Simulation summary

At the r²SCAN on HSE06 geometries level, interstitial H next to a substitutional Ge impurity at the Al site (H_i–Ge_Al) in AlN (aluminum nitride) (charge -1, spin 1/2, about Cs symmetry, nucleus: Al with 4 N at 1.85 to 1.90 Å, 3.18 Å from the atom with the most spin) (remark: this charge is never the stable one) shows a quadrupole coupling constant C_Q(²⁷Al) of -3.81 MHz and a spin density integrated over the atom's Voronoi cell of -0.001 electrons.
At the HSE level, a substitutional Zr impurity at the Al site next to a substitutional Hf impurity at the Al site (Zr_Al–Hf_Al) in α-aluminium oxide (charge +1, spin 1/2, about C3 symmetry, nucleus: Al with 6 O at 1.83 to 2.01 Å, 3.49 Å from the atom with the most spin, mean of 3 alike) shows a quadrupole coupling constant C_Q(²⁷Al) of -4.00 MHz, a η_Q of 0.69 and a spin density integrated over the atom's Voronoi cell of 0.001 electrons.